Simulation summary

PbFe2O(BO3)2 [R32]; DFT-HSE06; calculated least direct gap 4.10 eV; calculated band gap with spin-orbit coupling 3.98 eV
Ag3CuF8 [C222]; DFT-HSE06; calculated least direct gap 1.17 eV